Relaxed structures from a DFT study of these cases:
- C on O's site with added F near the interface of amorphous HfO2 on amorphous InGaZnO4
- C on O's site near the interface of amorphous HfO2 on amorphous InGaZnO4

They can include metastable forms and reference structures, such as a clean host or a free molecule. Learned potentials proposed many of the starting structures, and made any amorphous part.

A periodic cell (CGa20Hf40In20O159Zn20), relaxed in r2SCAN:
260
Lattice="11 0 0 0 11 0 0 0 26.3517" pbc="T T T"
O 7.879 1.065 0.053
O 6.047 8.427 0.115
In 1.705 9.345 0.258
O 4.374 5.734 0.44
O 5.196 0.109 0.457
Ga 0.858 4.381 0.71
O 3.426 8.296 0.669
In 9.53 2.183 0.883
O 10.364 5.631 0.884
Zn 5.213 2.045 0.965
O 0.174 7.996 1.142
O 7.63 9.806 1.545
O 7.179 5.458 1.65
Zn 6.956 7.513 1.599
In 4.853 9.592 1.812
In 1.866 1.088 1.881
In 9.684 9.558 1.898
O 0.722 10.335 1.874
O 0.738 2.883 1.983
O 1.823 5.423 1.981
Zn 7.25 0.625 2.054
O 3.649 2.197 2.181
Ga 8.985 5.543 2.224
In 3.622 6.638 2.201
O 6.614 2.458 2.303
O 8.75 7.47 2.347
Ga 0.634 6.817 2.506
O 9.209 3.704 2.637
O 9.223 0.935 2.696
Zn 2.915 3.822 2.846
Zn 6.135 4.236 2.771
O 5.339 7.775 2.794
O 3.213 10.523 2.759
O 1.967 7.891 3.138
O 4.499 4.891 3.439
O 5.839 10.903 3.417
Ga 1.69 9.694 3.577
Zn 4.215 0.997 3.706
O 10.445 5.959 3.662
Zn 8.144 2.441 3.799
In 0.054 3.851 3.804
O 10.262 9.303 3.97
O 1.23 0.638 4.121
O 1.958 3.982 4.543
O 7.591 5.951 4.541
In 10.205 0.375 4.634
In 9.068 7.592 4.551
In 5.726 7.138 4.761
Ga 6.831 10.353 4.835
O 3.608 6.782 4.9
O 6.777 3.118 5.036
O 7.223 8.613 4.999
O 10.163 2.625 5.216
O 8.193 0.574 5.295
O 3.745 1.781 5.421
O 2.327 9.562 5.368
In 3.584 4.774 5.529
Ga 7.176 4.701 5.826
In 2.07 0.61 6.132
Zn 5.483 2.051 6.063
Ga 2.985 8.012 6.068
O 5.551 5.474 6.313
O 5.97 0.031 6.362
O 9.761 7.549 6.548
O 0.038 10.703 6.541
O 4.772 8.286 6.726
Zn 0.26 8.791 6.853
Ga 10.549 3.087 6.965
Ga 7.757 0.83 7.134
O 8.223 4.731 7.321
O 1.715 7.543 7.289
O 10.789 4.831 7.445
O 2.959 4.674 7.513
Ga 4.921 9.972 7.471
O 0.952 1.949 7.622
Ga 9.35 6.2 7.714
O 9.172 2.081 7.804
O 6.514 2.166 7.783
Zn 5.706 6.824 7.753
O 3.255 10.733 7.782
Zn 1.386 5.764 7.934
O 8.546 10.482 8.104
In 10.428 0.379 8.507
O 7.541 6.949 8.576
O 0.673 9.584 8.946
O 5.917 9.855 8.941
In 7.9 3.433 8.95
Zn 1.907 2.281 9.211
Ga 3.782 4.648 9.173
In 7.75 8.919 9.214
Zn 5.421 1.677 9.3
O 4.761 6.215 9.32
O 10.371 6.687 9.327
Ga 2.47 10.019 9.329
O 3.814 2.824 9.494
O 3.7 8.833 9.992
O 2.354 5.533 10.134
Ga 10.993 8.331 10.145
O 6.436 4.136 10.277
O 2.239 0.508 10.361
O 9.351 3.86 10.394
O 9.99 0.905 10.478
O 9.348 8.954 10.631
Ga 9.754 5.63 10.737
In 6.433 6.306 10.667
Ga 3.17 7.187 10.702
C 5.819 0.699 10.93
Ga 5.229 9.768 10.905
O 1.346 2.794 10.989
O 6.631 8.449 11.044
In 8.061 0.523 11.213
O 1.454 7.939 11.183
Zn 0.618 0.593 11.583
In 3.385 1.92 11.616
O 8.305 6.276 11.647
Ga 1.712 4.448 11.703
O 4.568 6.754 11.943
Zn 6.494 3.197 12.002
O 0.048 5.244 11.957
O 5.41 1.498 12.068
O 3.514 4.01 12.106
In 9.829 3.161 12.384
In 8.604 8.38 12.549
O 0.281 9.943 12.575
O 4.448 9.575 12.654
O 7.96 2.138 12.753
Ga 4.391 5.284 13.01
Ga 1.056 8.342 13.049
O 8.17 10.473 13.044
O 10.797 1.56 13.218
O 2.657 1.004 13.318
O 6.139 4.617 13.267
O 10.418 7.471 13.427
Zn 5.559 8.258 13.405
O 2.057 6.672 13.482
O 1.246 3.906 13.623
Zn 7.826 5.754 13.759
O 7.234 7.569 13.827
Zn 10.139 10.732 13.857
O 9.426 4.539 13.983
Zn 3.407 10.314 14.086
Hf 0.239 5.688 14.155
Hf 1.432 2.088 14.478
Hf 7.417 0.933 14.582
O 1.908 8.875 14.726
O 4.22 5.49 14.836
O 5.671 2.27 15.086
O 4.727 8.226 15.24
Hf 3.006 7.142 15.309
Hf 5.696 4.237 15.438
O 8.945 10.866 15.414
O 0.674 0.32 15.53
O 8.432 2.343 15.657
O 7.373 5.2 15.717
O 6.104 10.831 15.699
O 2.885 2.599 15.859
O 0.092 2.797 15.938
O 1.637 5.662 15.855
O 10.182 5.994 15.921
O 3.389 10.718 16.012
Hf 9.207 4.231 16.213
Hf 4.526 1.265 16.515
Hf 9.999 1.141 16.553
Hf 5.836 9.033 16.735
Hf 1.325 9.754 16.695
O 7.523 8.077 16.908
O 2.412 7.876 17.146
O 10.813 8.271 17.11
O 5.402 4.294 17.374
Hf 0.583 6.417 17.45
Hf 1.769 3.36 17.482
O 10.893 4.343 17.663
O 10.49 10.61 17.829
O 5.086 7.397 17.863
O 5.851 1.468 18.035
O 8.318 4.604 17.982
Hf 6.753 6.1 18.144
Hf 9.047 8.772 18.12
O 9.342 2.002 18.276
O 3.475 2.288 18.267
O 2.277 10.299 18.324
O 5.121 9.913 18.502
O 2.117 5.154 18.559
O 7.975 10.423 18.559
O 1.034 2.003 18.683
Hf 3.552 8.512 18.997
Hf 5.218 3.216 19.157
O 8.126 7.193 19.177
Hf 9.831 3.797 19.312
O 10.593 6.132 19.324
Hf 9.669 0.446 19.627
Hf 6.314 0.253 19.734
Hf 2.562 0.858 19.677
O 5.855 5.307 19.713
O 1.668 7.787 19.682
O 9.979 8.914 19.974
O 6.851 2.511 20.156
O 4.564 1.282 20.372
Hf 1.392 5.777 20.374
O 0.507 0.174 20.607
O 8.647 4.803 20.559
O 4.272 7.605 20.639
O 2.998 9.933 20.601
O 0.433 4.048 20.738
O 9.692 2.218 20.753
O 4.164 3.842 20.79
O 8.112 0.181 20.918
Hf 9.263 6.727 20.903
Hf 0.795 9.13 21.029
O 2.271 2.002 21.388
O 5.98 9.936 21.435
Hf 4.68 5.736 21.583
Hf 7.527 3.558 21.723
O 0.168 7.039 21.751
O 7.89 7.849 21.848
Hf 0.381 2.249 21.866
O 2.557 5.954 21.986
Hf 4.181 9.238 22.242
Hf 4.122 2.347 22.319
O 6.516 5.218 22.292
Hf 7.896 9.797 22.388
O 2.079 8.707 22.601
O 10.063 9.56 22.576
O 4.024 0.236 22.835
O 6.158 2.431 22.868
O 8.966 5.689 22.873
O 5.083 7.403 23.08
O 8.71 2.92 23.24
O 4.149 4.301 23.21
Hf 1.532 6.981 23.447
O 0.602 0.83 23.454
O 0.405 3.413 23.516
Hf 7.249 6.747 23.553
O 8.513 0.142 24.007
O 7.248 8.783 24.115
O 3.253 2.133 24.296
Hf 9.695 4.438 24.328
Hf 10.394 10.433 24.372
O 3.962 9.279 24.504
O 6.117 0.32 24.557
Hf 7.311 2.004 24.561
O 0.098 6.039 24.605
O 2.952 6.354 24.701
Hf 4.118 0.252 24.859
O 5.883 5.864 24.878
O 0.61 8.65 24.896
Hf 1.196 2.086 24.998
Hf 3.998 4.37 25.175
O 8.475 6.375 25.271
Hf 4.574 7.439 25.312
O 8.245 3.612 25.598
O 5.568 3.087 25.71
Hf 7.268 10.043 25.787
O 10.79 0.833 25.926
O 10.741 3.371 25.919
Hf 10.147 7.294 25.863
O 9.291 9.272 25.905
O 2.256 3.711 26.02
O 2.373 0.401 26.111
Zn 6.876 4.856 26.2

A periodic cell (CGa20Hf40In20O159Zn20, charge -1, net moment 1 μB), relaxed in r2SCAN:
260
Lattice="11 0 0 0 11 0 0 0 26.3517" pbc="T T T"
O 7.892 1.111 0.052
O 6.034 8.431 0.089
In 1.699 9.349 0.245
O 4.342 5.736 0.42
O 5.203 0.113 0.455
Ga 0.79 4.364 0.698
O 3.423 8.312 0.66
In 9.592 2.109 0.95
O 10.301 5.595 0.852
Zn 5.219 2.048 0.991
O 0.182 7.971 1.139
O 7.614 9.813 1.525
Zn 6.962 7.502 1.553
O 7.158 5.438 1.656
In 4.869 9.6 1.819
In 1.881 1.073 1.912
O 0.677 2.84 1.947
O 1.803 5.404 1.937
In 9.68 9.555 1.902
O 0.741 10.31 1.87
Zn 7.26 0.625 2.073
O 3.647 2.203 2.192
Ga 8.962 5.52 2.241
In 3.621 6.654 2.174
O 8.748 7.466 2.314
O 6.598 2.435 2.355
Ga 0.648 6.805 2.503
O 9.247 0.849 2.682
O 9.186 3.67 2.67
Zn 2.931 3.849 2.809
O 5.362 7.77 2.755
O 3.235 10.514 2.782
Zn 6.165 4.22 2.858
O 2 7.853 3.13
O 4.5 4.951 3.417
O 5.852 10.884 3.425
O 10.445 5.95 3.636
Ga 1.709 9.66 3.578
Zn 4.257 1.011 3.729
In 0.06 3.84 3.804
Zn 8.128 2.423 3.875
O 10.304 9.281 3.959
O 1.24 0.636 4.09
O 1.978 4.015 4.493
O 7.65 5.925 4.507
In 9.107 7.588 4.544
In 10.221 0.358 4.633
In 5.803 7.134 4.708
Ga 6.841 10.366 4.856
O 3.713 6.9 4.975
O 7.263 8.625 5.002
O 6.728 3.154 5.064
O 10.213 2.592 5.215
O 8.197 0.628 5.259
O 3.782 1.761 5.439
O 2.27 9.533 5.383
In 3.614 4.846 5.467
Ga 7.222 4.717 5.849
In 2.061 0.645 6.095
Zn 5.446 2.134 6.231
Ga 3.08 8.09 6.181
O 5.62 5.541 6.31
O 6.022 0.067 6.386
O 9.827 7.555 6.532
O 0.038 10.717 6.53
Zn 0.348 8.805 6.788
O 4.825 8.43 6.925
Ga 10.652 3.064 6.956
Ga 7.799 0.881 7.124
O 8.304 4.692 7.316
O 3.001 4.759 7.408
O 10.885 4.826 7.357
O 1.786 7.582 7.363
Ga 4.897 10.17 7.521
O 1.039 1.939 7.639
Ga 9.461 6.144 7.643
Zn 5.75 6.873 7.737
O 3.157 10.723 7.713
O 9.262 2.063 7.786
O 6.588 2.153 7.862
Zn 1.439 5.781 7.98
O 8.578 10.467 8.024
In 10.501 0.39 8.511
O 7.617 6.939 8.506
O 0.713 9.572 8.934
In 8.004 3.385 8.966
Ga 3.859 4.603 9.025
O 4.013 2.796 9.146
In 8.028 8.869 9.122
O 5.658 10.666 9.119
Zn 2.175 2.123 9.178
O 4.78 6.21 9.32
O 10.466 6.626 9.278
Ga 2.494 9.987 9.294
Zn 5.612 1.653 9.592
O 3.784 8.769 9.862
O 2.374 5.482 9.976
Ga 0.139 8.24 10.086
O 6.544 4.18 10.236
O 2.49 0.435 10.379
O 9.468 3.835 10.422
O 10.178 0.898 10.49
In 6.55 6.269 10.557
Ga 3.267 7.09 10.556
O 9.51 8.861 10.618
Ga 5.288 9.646 10.598
Ga 9.859 5.607 10.724
O 6.671 8.43 10.669
O 1.578 2.679 10.964
In 8.109 0.596 11.053
O 1.604 7.916 11.144
Zn 0.84 0.717 11.538
Ga 1.743 4.381 11.581
O 8.395 6.291 11.6
In 3.759 1.935 11.654
Zn 6.281 3.043 11.853
O 0.206 5.348 11.912
O 4.632 6.863 11.946
O 3.548 4.146 11.963
In 9.692 3.082 12.392
In 8.716 8.375 12.523
C 5.1 10.319 12.462
O 0.627 10.06 12.625
O 7.822 2.129 12.732
O 8.379 10.462 12.877
Ga 4.412 5.327 12.958
Ga 1.166 8.37 13.024
O 4.167 9.582 12.997
O 5.759 0.122 13.137
O 10.856 1.622 13.225
O 6.119 4.55 13.167
O 2.778 1.098 13.371
O 10.508 7.534 13.393
Zn 5.437 7.997 13.504
O 1.37 3.974 13.588
Zn 7.814 5.698 13.595
O 2.117 6.784 13.57
O 7.223 7.554 13.644
Zn 10.23 10.756 13.691
O 9.483 4.556 13.886
Hf 0.303 5.696 14.094
Hf 1.481 2.189 14.44
Zn 3.033 10.466 14.42
Hf 7.438 0.865 14.514
O 4.254 5.535 14.79
O 1.868 8.902 14.897
O 5.706 2.276 15.074
O 4.721 8.194 15.272
O 9.076 10.886 15.275
Hf 5.713 4.244 15.369
Hf 2.986 7.138 15.421
O 7.401 5.187 15.545
O 0.825 0.356 15.637
O 8.482 2.343 15.571
O 10.202 5.986 15.836
O 2.92 2.616 15.879
O 0.13 2.841 15.897
O 1.653 5.613 15.877
O 6.331 10.888 15.89
Hf 9.182 4.246 16.142
O 3.744 10.641 16.211
Hf 10.041 1.174 16.481
Hf 4.608 1.362 16.568
Hf 5.675 9.183 16.781
Hf 1.114 9.684 16.816
O 7.344 8.111 16.966
O 2.256 7.845 17.226
O 10.646 8.221 17.155
O 5.435 4.34 17.328
Hf 0.506 6.384 17.434
Hf 1.758 3.377 17.471
O 10.847 4.343 17.638
O 10.391 10.605 17.801
O 8.268 4.684 17.888
O 4.918 7.447 17.879
O 5.865 1.537 18.105
Hf 6.632 6.182 18.124
O 9.317 2.027 18.204
Hf 8.905 8.777 18.157
O 3.475 2.348 18.294
O 2.18 10.287 18.345
O 1.022 1.99 18.633
O 2.054 5.167 18.575
O 5.072 9.942 18.638
O 7.904 10.456 18.613
Hf 3.457 8.541 19.05
Hf 5.202 3.293 19.181
O 8.021 7.213 19.2
Hf 9.744 3.836 19.266
O 10.527 6.138 19.307
Hf 9.588 0.497 19.593
Hf 2.525 0.886 19.679
O 5.743 5.388 19.69
Hf 6.26 0.283 19.805
O 1.599 7.816 19.756
O 9.9 8.894 19.984
O 6.815 2.607 20.207
O 4.529 1.327 20.405
Hf 1.321 5.793 20.383
O 8.546 4.843 20.484
O 0.415 0.203 20.59
O 2.934 9.993 20.633
O 9.632 2.262 20.695
O 0.351 4.065 20.72
O 4.207 7.659 20.685
O 4.112 3.88 20.796
Hf 9.203 6.734 20.889
O 8.078 0.224 20.953
Hf 0.697 9.169 21.069
O 2.21 2.023 21.381
O 5.95 9.96 21.486
Hf 4.613 5.773 21.595
Hf 7.532 3.626 21.775
O 0.089 7.026 21.771
Hf 0.308 2.268 21.855
O 7.871 7.854 21.873
O 2.495 5.965 21.987
Hf 4.087 2.382 22.322
O 6.447 5.262 22.274
Hf 4.122 9.272 22.269
Hf 7.867 9.808 22.402
O 2.019 8.725 22.609
O 10.051 9.559 22.574
O 3.994 0.276 22.847
O 8.871 5.588 22.832
O 6.137 2.492 22.894
O 5.033 7.433 23.1
O 8.756 2.851 23.211
O 4.098 4.33 23.212
O 0.559 0.836 23.439
O 0.399 3.422 23.507
Hf 1.478 6.992 23.453
Hf 7.201 6.756 23.566
O 8.499 0.131 24.018
O 7.211 8.804 24.113
O 3.224 2.162 24.298
Hf 9.661 4.433 24.321
Hf 10.379 10.424 24.384
Hf 7.326 2.009 24.546
O 3.925 9.315 24.506
O 6.106 0.346 24.555
O 0.046 6.037 24.593
O 2.902 6.379 24.703
Hf 4.108 0.287 24.873
O 5.843 5.879 24.874
O 0.584 8.641 24.897
Hf 1.167 2.079 24.986
Hf 3.937 4.375 25.176
O 8.448 6.438 25.226
Hf 4.54 7.455 25.304
O 8.131 3.699 25.474
O 5.499 3.108 25.744
Hf 7.251 10.059 25.788
O 10.803 0.785 25.925
O 10.662 3.325 25.903
Hf 10.118 7.291 25.875
O 9.276 9.274 25.907
O 2.184 3.724 25.995
O 2.373 0.419 26.114
Zn 6.755 4.828 26.233

A periodic cell (CGa20Hf40In20O159Zn20, charge -2), relaxed in r2SCAN:
260
Lattice="11 0 0 0 11 0 0 0 26.3517" pbc="T T T"
O 7.813 1.074 0.063
O 6.021 8.429 0.121
In 1.705 9.354 0.225
O 5.159 0.111 0.444
O 4.349 5.75 0.452
Ga 0.849 4.385 0.733
O 3.411 8.304 0.683
In 9.462 2.231 0.888
O 10.353 5.642 0.924
Zn 5.236 2.042 1.001
O 0.203 8.01 1.118
O 7.599 9.812 1.549
Zn 6.987 7.585 1.624
O 7.179 5.497 1.708
In 4.82 9.611 1.817
O 0.738 10.347 1.839
In 1.863 1.097 1.913
In 9.687 9.639 1.864
O 0.761 2.911 2.012
O 1.837 5.433 1.97
Zn 7.268 0.64 2.081
O 3.661 2.181 2.186
In 3.631 6.646 2.248
O 6.645 2.473 2.335
Ga 8.978 5.563 2.299
O 8.803 7.519 2.309
Ga 0.637 6.816 2.471
O 9.264 0.887 2.623
O 9.213 3.706 2.686
Zn 2.931 3.817 2.835
O 5.355 7.806 2.791
O 3.194 10.502 2.818
Zn 6.184 4.246 2.86
O 1.958 7.884 3.135
O 4.506 4.887 3.425
O 5.828 10.921 3.382
Ga 1.611 9.675 3.577
Zn 4.205 0.991 3.738
O 10.463 5.976 3.659
Zn 8.156 2.484 3.894
In 0.095 3.884 3.852
O 10.35 9.354 3.919
O 1.245 0.674 4.101
O 2.016 4.006 4.533
O 7.675 6.019 4.468
In 9.141 7.661 4.526
In 10.223 0.426 4.621
In 5.796 7.231 4.754
Ga 6.849 10.427 4.8
O 3.66 6.82 4.862
O 7.308 8.701 4.942
O 6.764 3.263 5.073
O 8.192 0.699 5.202
O 10.184 2.634 5.216
O 3.764 1.782 5.432
O 2.151 9.507 5.404
In 3.652 4.812 5.516
Ga 7.284 4.846 5.845
Ga 3.007 8.019 6.048
In 2.051 0.648 6.127
Zn 5.473 2.16 6.136
O 5.994 0.133 6.284
O 5.651 5.634 6.259
O 9.932 7.561 6.455
O 0.019 10.742 6.503
O 4.794 8.449 6.594
Zn 0.422 8.822 6.792
Ga 10.596 3.089 6.998
Ga 7.811 0.927 7.093
O 0.185 4.819 7.105
O 8.429 4.842 7.254
O 1.846 7.481 7.338
Ga 4.946 10.096 7.411
O 3.272 4.576 7.522
Ga 9.835 6.058 7.49
O 0.989 1.931 7.628
Zn 5.588 6.97 7.703
O 3.245 10.758 7.721
O 9.207 2.097 7.77
O 6.555 2.177 7.818
O 8.571 10.508 7.98
Zn 1.711 5.663 8.1
In 10.442 0.386 8.485
O 7.28 7.188 8.58
O 0.764 9.631 8.873
O 5.908 10.269 8.904
In 7.836 3.537 9.011
O 10.583 6.692 9.139
Zn 2.08 2.287 9.15
Ga 4.21 4.548 9.176
O 4.509 6.515 9.216
In 7.692 9.097 9.189
Zn 5.599 1.392 9.338
Ga 2.547 10.069 9.316
O 3.931 2.682 9.441
O 9.751 4.121 9.585
O 6.076 4.508 9.7
Ga 0.077 8.315 9.991
O 2.443 5.406 10.074
O 3.771 8.976 10.104
O 2.292 0.532 10.372
O 10.041 0.777 10.5
Ga 9.847 5.669 10.534
In 6.386 6.509 10.464
Ga 3.247 7.166 10.539
O 9.399 8.805 10.475
O 1.181 2.827 10.778
O 8.05 2.656 10.979
O 6.623 8.644 11.025
O 1.505 7.876 11.075
C 5.735 0.842 11.212
Ga 5.173 9.899 11.154
In 10.136 2.837 11.373
O 8.29 6.138 11.376
Zn 0.751 0.406 11.585
In 7.987 0.523 11.566
In 3.745 1.723 11.568
Ga 1.772 4.372 11.579
O 10.994 5.072 11.836
O 4.608 6.652 11.865
O 3.563 3.834 11.972
Zn 6.433 2.643 12.207
In 8.629 8.178 12.406
O 0.457 9.911 12.7
Ga 4.494 5.104 12.837
O 4.428 9.442 12.819
O 10.824 1.593 13.037
Ga 1.074 8.233 12.984
O 8.492 10.137 12.988
O 6.139 4.282 13.204
O 10.431 7.325 13.237
O 2.756 1.002 13.272
O 7.662 1.658 13.385
Zn 7.801 5.453 13.436
O 1.392 3.92 13.504
O 2.008 6.622 13.474
Zn 5.531 8.064 13.467
O 7.185 7.255 13.566
Zn 10.144 10.773 13.866
O 9.386 4.521 14.023
Hf 0.171 5.541 14.009
Zn 3.301 10.265 14.116
Hf 1.401 2.094 14.308
O 4.221 5.444 14.648
O 1.874 8.77 14.774
Hf 7.417 1.044 15.161
O 5.63 2.287 15.338
Hf 2.956 7.017 15.284
O 4.716 8.066 15.309
O 0.717 0.33 15.527
Hf 5.627 4.266 15.468
O 9.084 10.991 15.566
O 7.292 5.224 15.686
O 2.885 2.544 15.799
O 0.205 2.881 15.82
O 10.309 6.059 15.858
O 5.973 10.786 15.878
O 1.737 5.478 15.956
O 3.325 10.618 16.048
O 8.527 2.46 16.051
Hf 9.141 4.4 16.142
Hf 4.388 1.226 16.59
Hf 1.314 9.721 16.65
Hf 10.201 1.276 16.715
Hf 5.724 8.989 16.79
O 7.461 8.113 16.927
O 10.777 8.282 17.149
O 2.365 7.805 17.158
Hf 1.752 3.428 17.318
O 5.327 4.393 17.412
Hf 0.585 6.418 17.441
O 10.819 4.325 17.645
O 10.408 10.614 17.927
O 8.271 4.719 17.992
O 5.015 7.407 17.977
O 5.776 1.496 18.075
Hf 9.013 8.825 18.121
Hf 6.696 6.128 18.203
O 0.981 1.868 18.324
O 3.399 2.344 18.275
O 2.225 10.254 18.333
O 9.316 2.004 18.436
O 2.064 5.154 18.595
O 5.023 9.928 18.566
O 7.889 10.436 18.639
Hf 3.466 8.506 19.026
Hf 5.142 3.252 19.164
O 8.072 7.25 19.201
Hf 9.737 3.856 19.305
O 10.546 6.134 19.321
Hf 2.438 0.867 19.63
Hf 9.546 0.458 19.701
O 1.603 7.789 19.72
Hf 6.211 0.26 19.76
O 5.798 5.336 19.77
O 9.922 8.896 20.01
O 6.768 2.545 20.171
O 4.462 1.29 20.371
Hf 1.332 5.764 20.375
O 0.432 0.236 20.597
O 8.576 4.854 20.588
O 2.882 9.959 20.63
O 0.38 4.016 20.688
O 4.189 7.63 20.698
O 4.094 3.861 20.803
O 9.561 2.277 20.871
Hf 9.217 6.781 20.897
O 7.99 0.224 20.992
Hf 0.743 9.153 21.042
O 2.186 2.03 21.339
O 5.9 9.928 21.474
Hf 4.631 5.74 21.613
Hf 7.5 3.543 21.736
O 0.111 7.048 21.773
Hf 0.302 2.27 21.885
O 7.833 7.861 21.875
O 2.492 5.941 22.002
Hf 4.048 2.348 22.3
O 6.473 5.211 22.319
Hf 4.104 9.237 22.258
Hf 7.812 9.812 22.428
O 2.012 8.709 22.624
O 10.006 9.598 22.572
O 3.95 0.243 22.836
O 6.087 2.434 22.866
O 8.929 5.705 22.913
O 5.039 7.408 23.113
O 4.102 4.311 23.226
O 8.611 2.954 23.333
O 0.556 0.844 23.46
O 0.33 3.433 23.53
Hf 1.475 6.975 23.455
Hf 7.21 6.74 23.562
O 8.458 0.131 24.041
O 7.209 8.772 24.148
O 3.184 2.139 24.273
Hf 9.633 4.46 24.382
Hf 10.343 10.448 24.379
O 6.069 0.317 24.538
O 3.9 9.294 24.525
Hf 7.205 2.044 24.607
O 0.051 6.052 24.64
O 2.91 6.37 24.715
Hf 4.07 0.275 24.855
O 5.846 5.851 24.896
O 0.555 8.664 24.895
Hf 1.149 2.096 25.01
Hf 3.977 4.383 25.19
O 8.433 6.356 25.315
Hf 4.539 7.446 25.333
O 5.515 3.045 25.697
O 8.205 3.619 25.7
Hf 7.22 10.059 25.797
O 10.731 0.853 25.923
O 10.715 3.391 25.947
Hf 10.11 7.309 25.902
O 9.255 9.283 25.927
O 2.232 3.716 26.018
O 2.335 0.429 26.109
Zn 6.902 4.962 26.245
